DFT results

Formula	Space group	Method	Result
CaP2Zr	No. 166	r2SCAN	zz component of the Ca electric-field-gradient tensor in its principal axis system -0.20 ×10²¹ V/m²; quadrupole asymmetry parameter for calcium 0.00; size of the Ca NMR quadrupolar coupling CQ 0.193 MHz; highest ν_NQR(Ca) 0.041 MHz; zz component of the Zr electric-field-gradient tensor in its principal axis system -1.84 ×10²¹ V/m²; quadrupole asymmetry parameter for zirconium 0.00
C2GeSSc4	No. 187	r2SCAN	zz component of the Ge electric-field-gradient tensor in its principal axis system -27.9 ×10²¹ V/m²; quadrupole asymmetry parameter for germanium 0.00; size of the Ge NMR quadrupolar coupling CQ 132 MHz; highest ν_NQR(Ge) 22.1 MHz; zz component of the C electric-field-gradient tensor in its principal axis system 0.37 ×10²¹ V/m²; quadrupole asymmetry parameter for carbon 0.00